DFT results

Q: What does r2SCAN+rVV10 give for a short-circuited Pt(001)/PbTiO3(001)/Pt(001) capacitor with a tetragonal P4mm film (16 cation planes thick, ending in TiO2 below and PbO above, fcc Pt strained to fit the film, abrupt single-domain model, polarized toward the top interface, at the interface that the polarization points toward) (remark: not checked against measurements)?
A: The areal density of Pb(film)–Pt(electrode) contacts is 6.6 per nm², the shortest distance from a film lead atom to an electrode platinum atom is 2.66 angstrom and the avg. contact length, film Pb to electrode Pt is 2.66 angstrom.

Q: What does r2SCAN-D4//ωB97X-D3(BJ) give for gaseous Zr(NH2)(NMe2)2 (name: amidobis(dimethylamido)zirconium) (remark: not checked against measurements)?
A: The ionization energy without geometry relaxation is 5.39 eV, the adiabatic IE is 5.37 eV, the adiabatic electron affinity (AEA) is 0.00 eV and the vertical detachment energy (VDE) of the anion is 0.14 eV.

Q: What does r2SCAN on r2SCAN+rVV10 geometries give for one NO molecule in amorphous C96H54 (a-C:H, [H] = 36 at.%) (site: one cell's bottleneck, ring: 26 C, center to nearest atom of undisturbed glass: 1.38 Å, shortest contact: N–H 1.56 Å) (remark: not checked against measurements; the glass is a bond-switching model; the search can miss sites where the gas takes an electron or reacts; the barrier is only a lower bound for its path)?
A: The bottleneck energy of the easiest permeation path through the glass, relative to the permeant in vacuum is 1.77 eV and the diffusion barrier (highest point on the lowest-barrier path through the glass, relative to the lowest-energy site) is 1.90 eV.

Task: estimate the r2SCAN on HSE06 geometries result for the V_Ge defect in germanium (Ge) (at the measured lattice, charge -3, spin 1/2, about C1 symmetry, nucleus: Ge with 4 Ge at 2.45 to 2.49 Å, 4.31 Å from the atom with the most spin) (remark: probably depends on the cell's size; sensitive to the k-mesh).
Answer: site spin magnetisation (Voronoi-cell integration) 0.035 electrons

Q: What does HSE06-D3//r2SCAN+rVV10 give for atomic Cl adsorbed on diamond(100)-(2×1), with one H on each dimer atom (coverage 0.99 per nm²) (remark: not checked against measurements; the gap nearly closes, so it's sensitive to the cell and method)?
A: The binding energy to the surface (negative if bound) is -0.67 eV and the binding energy relative to ½ Cl2 (negative = more stable than ½ Cl2) is 0.64 eV.

Task: estimate the r2SCAN+rVV10 result for one H2 molecule in HfO2 in the amorphous state (remark: not checked against measurements; a learned potential made the glass; for the intact gas, which may also react with the glass).
Answer: E(host + gas) − E(host) − E(free gas) at the most stable site (median of 5 cells) 0.21 eV and incorporation energy with zero-point correction at the most stable site (from the free gas, negative if exothermic, median over 5 cells) 0.37 eV

Q: What does r2SCAN+rVV10 with PBEsol's Born charges and ε∞ give for TiO2 anatase ((112)-oriented film under +1% biaxial strain, space group C2/c, axes of the ideal anatase cell with a ≤ b, single domain, 0 K, constant strain) (remark: this method missed its lab check)?
A: The secant permittivity along the film normal between ±1 MV/cm is 48.8, the electric-field-induced polarisation normal to the film plane at 1 MV/cm is 4.23 μC cm⁻² and the energy density ∫E dP on charging to 1 MV/cm along the surface normal is 2.10 J/cm³.

Task: estimate the HSE06 on r2SCAN geometries result for an In atom (bonded to 5 O; 3.15 Å from the defect) at interstitial H (charge -1; as a hydroxyl; nearest metals In at 2.5 Å, Zn at 2.7 Å, In at 2.7 Å, In at 2.8 Å and In at 3.1 Å) in amorphous oxide with a metal composition of In:Ga:Zn = 3:1:1 (remark: such values missed their lab check, which had only other elements; a learned potential made the glass; it may ionize in a larger cell; metals trap two of the electrons, and in HSE06 such forms are almost never as stable as charge +1; includes a lasting rearrangement of the glass).
Answer: C_Q(¹¹⁵In) 206 MHz

Task: estimate the PBEsol result for layered hexagonal phase of AlN with a boron cation fraction of 8.33%, constrained to stay flat (on a wurtzite-phase (0001) template at +3% epitaxial strain, single quasirandom Al44B4N48 supercell) (remark: not checked against measurements).
Answer: lattice parameter a 3.162 angstrom and lattice parameter c 4.374 angstrom

Task: estimate the harmonic transition-state theory on r2SCAN+rVV10//rev-vdW-DF2 result for the surface step CH3C(O)CHC(CH2)O* + O* → CH2C(O)CHC(CH2)O* + OH* on the (10-15) face of ruthenium (remark: the same calculation in rev-vdW-DF2 missed its lab check on barriers).
Answer: common logarithm of the rate constant of the forward reaction in s⁻¹ per site, at 200 °C and unit coverages -1.3, common logarithm of the rate constant of the forward reaction in s⁻¹ per site, at 300 °C and unit coverages 1.0, common logarithm of the rate constant of the forward reaction in s⁻¹ per site, at 400 °C and unit coverages 2.6 and log10 of the reverse rate coefficient in s⁻¹ per surface site at 300 °C, for unit coverages of the reacting species -1.4

Task: estimate the LAK on r2SCAN geometries result for an O atom (bonded to 2 Ga and 1 Zn; 2.62 Å from the defect) at an O vacancy holding two H (charge +2; as one H on metal and a hydroxyl; the missing O was bonded to 1 In and 2 Ga; nearest metals Ga at 1.9 Å, Ga at 2.1 Å, In at 2.3 Å, Zn at 2.9 Å and Zn at 3.1 Å) in InGaZnO4 in the amorphous state (remark: such values missed their lab check; a learned potential made the glass; includes a lasting rearrangement of the glass).
Answer: ¹⁷O NMR quadrupolar coupling parameter C_Q 4.32 MHz

Q: What does r2SCAN+rVV10 give for Te-doped anatase TiO2 (1 Te replacing Ti per 8 f.u.) (stress-free, space group Cm, the ideal anatase cell's axes a ≤ b) (remark: this method missed its lab check; functionals disagree on whether it's polar; the cell is polar, so this may be a frozen ferroelectric's response)?
A: The soft-mode frequency ωs in the a direction is 241 1/cm, the polar soft-mode frequency ωSM along b is 223 1/cm, the soft TO mode frequency for E ∥ c is 262 1/cm, the soft-mode fraction of the ionic dielectric constant along a is 0.54, the fractional soft-mode contribution to ε_ion along b is 0.24 and the soft-mode fraction of the ionic dielectric constant along c is 0.10.

Task: estimate the optB88-vdW//r2SCAN+rVV10 result for bis(cyclopentadienyl)ruthenium adsorbed on β-phase Si3N4(0001) covered by 6.0 OH and 6.0 NH per nm² (supercell area of 1.50 nm²) (remark: not checked against measurements; the slab has a lower form).
Answer: non-dissociative adsorption energy (negative if bound) -0.76 eV

Q: What does r2SCAN give for slip by 1/2[1-10] on the (111) plane in aluminum antimonide (AlSb) (space group No. 216) (shuffle set, 3% compressive strain normal to the slip plane, including work against the constant normal stress) (remark: not checked against measurements)?
A: The unstable stacking energy, atoms relaxed laterally as well as along the fault normal is 888 mJ/m² and the u_max/u_slip on the γ-line, relaxed both normal to the plane and sideways is 0.5.

Task: estimate the r2SCAN+rVV10 result for the ZrCl4 adsorption complex on Si0.5Ge0.5(100)-(2x1) at an chlorine coverage of one atom per dimer atom (molecularly adsorbed at 0.82 per nm²) (remark: one random arrangement of the alloy).
Answer: adsorption-induced deformation energy of the surface 0.01 eV, E_def(adsorbate) 0.03 eV, adsorbate-surface interaction energy E_int at the adsorbed geometry -0.40 eV, Ec^nl contribution to E_ads -0.27 eV, zero-point vibrational energy difference upon adsorption 0.01 eV and maximum adsorbate vibrational wavenumber (harmonic approximation) 419 1/cm

Task: estimate the HSE06 on r2SCAN+rVV10 geometries result for the polar Pca2₁ phase of ZrO2 with 12.5 cat.% Sc and 12.5 cat.% Nb (zero stress, single Zr24Sc4Nb4O64 SQS cell, homogeneous polarization switching with polar and spacer layers interchanged) (remark: not checked against measurements; may be too low, as this method's own top may lie elsewhere; another path to the same state is lower).
Answer: energy barrier for polarization reversal 30.9 meV per formula unit